Calculated properties

r2SCAN+rVV10 gives the band of the umbrella of CH3 bonded to N (2 modes per cell) at the reacting site before the step O-H* + (O)2Hf(C5H5)(NMe2)* → (O)3Hf(C5H5)* + HNMe2 (earlier: HfCp(NMe2)3 binds at O-H and loses NMe2 as HNMe2, then the grafted group loses NMe2 as HNMe2 to another O-H) on a-SiO2 terminated by OH at an areal density of 4.1 nm⁻² (cell area 1.5 nm²) (remark: such values missed their lab check in r2SCAN+rVV10; one small patch, and a learned potential made the glass) an ω_harm (lowest mode of the band) of 1422 cm-1 and a harmonic wave number of the uppermost mode in the band of 1450 cm-1.